Computed values

| compound | case | functional | remark | total energy of the corresponding bulk phase relative to the bulk m-phase (P21/c) [meV per cation] |
|---|---|---|---|---|
| vacuum-separated ZrO2 (110) slab containing 6 cation planes and constructed from the tetragonal structure (space group P42/nmc) | indexed on a 3.6 × 3.6 × 5.2 Å cell, with 2 NH3 taken up on each face per 26 Å² cell | PBEsol on r²SCAN+rVV10 geometries | not checked against measurements | 78.7 |